1. NH4ZnBP2O8 (P-1): DFT (r2SCAN) rms displacement of P along the a axis at 298 K 0.082 angstrom, P rms displacement from equilibrium along b, ⟨u_b²⟩^(1/2), at 298 K 0.090 angstrom, rms thermal displacement of P atoms parallel to c at 298 K 0.089 angstrom, rms displacement of O along the a axis at 298 K 0.107 angstrom, O rms displacement from equilibrium along b, ⟨u_b²⟩^(1/2), at 298 K 0.108 angstrom, rms thermal displacement of O atoms parallel to c at 298 K 0.111 angstrom
2. Ti2GeSi3 (C2221): DFT (r2SCAN) rms displacement of Ti along the a axis at 298 K 0.055 angstrom, Ti rms displacement from equilibrium along b, ⟨u_b²⟩^(1/2), at 298 K 0.061 angstrom, rms thermal displacement of Ti atoms parallel to c at 298 K 0.055 angstrom, rms displacement of Ge along the a axis at 298 K 0.068 angstrom, Ge rms displacement from equilibrium along b, ⟨u_b²⟩^(1/2), at 298 K 0.073 angstrom, rms thermal displacement of Ge atoms parallel to c at 298 K 0.064 angstrom
3. SrWF5 (C2/c): r2SCAN+U rms displacement of Sr along the a axis at 298 K 0.091 angstrom, Sr rms displacement from equilibrium along b, ⟨u_b²⟩^(1/2), at 298 K 0.099 angstrom, rms thermal displacement of Sr atoms parallel to c at 298 K 0.103 angstrom, rms displacement of W along the a axis at 298 K 0.085 angstrom, W rms displacement from equilibrium along b, ⟨u_b²⟩^(1/2), at 298 K 0.090 angstrom, rms thermal displacement of W atoms parallel to c at 298 K 0.088 angstrom
4. CaAl12O19 (P63mc): DFT (r2SCAN) rms thermal displacement of Ca atoms parallel to c at 298 K 0.119 angstrom, rms vibrational amplitude of calcium in a direction perpendicular to c at 298 K 0.140 angstrom, rms thermal displacement of Al atoms parallel to c at 298 K 0.066 angstrom, rms vibrational amplitude of aluminum in a direction perpendicular to c at 298 K 0.055 angstrom, rms thermal displacement of O atoms parallel to c at 298 K 0.066 angstrom, rms vibrational amplitude of oxygen in a direction perpendicular to c at 298 K 0.065 angstrom
5. RbTmS2 (R-3m): r2SCAN+rVV10 rms thermal displacement of Rb atoms parallel to c at 298 K 0.106 angstrom, rms vibrational amplitude of rubidium in a direction perpendicular to c at 298 K 0.125 angstrom, rms thermal displacement of Tm atoms parallel to c at 298 K 0.090 angstrom, rms vibrational amplitude of thulium in a direction perpendicular to c at 298 K 0.080 angstrom, rms thermal displacement of S atoms parallel to c at 298 K 0.090 angstrom, rms vibrational amplitude of sulfur in a direction perpendicular to c at 298 K 0.088 angstrom
6. Pt2Se3 (R-3m): r2SCAN+rVV10 rms thermal displacement of Pt atoms parallel to c at 298 K 0.095 angstrom, rms vibrational amplitude of platinum in a direction perpendicular to c at 298 K 0.071 angstrom, rms thermal displacement of Se atoms parallel to c at 298 K 0.098 angstrom, rms vibrational amplitude of selenium in a direction perpendicular to c at 298 K 0.080 angstrom
7. Dy2W3O12 (C2/c): DFT (r2SCAN) rms displacement of Dy along the a axis at 298 K 0.071 angstrom, Dy rms displacement from equilibrium along b, ⟨u_b²⟩^(1/2), at 298 K 0.072 angstrom, rms thermal displacement of Dy atoms parallel to c at 298 K 0.070 angstrom, rms displacement of W along the a axis at 298 K 0.072 angstrom, W rms displacement from equilibrium along b, ⟨u_b²⟩^(1/2), at 298 K 0.079 angstrom, rms thermal displacement of W atoms parallel to c at 298 K 0.080 angstrom
8. K4P2O6·4H2O (Cc): DFT (r2SCAN) rms displacement of K along the a axis at 298 K 0.156 angstrom, K rms displacement from equilibrium along b, ⟨u_b²⟩^(1/2), at 298 K 0.144 angstrom, rms thermal displacement of K atoms parallel to c at 298 K 0.155 angstrom, rms displacement of H along the a axis at 298 K 0.183 angstrom, H rms displacement from equilibrium along b, ⟨u_b²⟩^(1/2), at 298 K 0.185 angstrom, rms thermal displacement of H atoms parallel to c at 298 K 0.185 angstrom